compound & case & theory & remark & ⟨d(Al–Si)⟩ (defect Al, 4 neighbors, 64-site cell) [Å] & total spin magnetic moment [μB] \\
\hline
elemental silicon-I & complex of substitutional aluminum and the cobalt interstitial ($\mathrm{Al_{Si}}$–$\mathrm{Co_{i}}$), trigonal C_3v center, charge q = 0 & r2SCAN & further local modes may be missing & 2.437 & 2 \\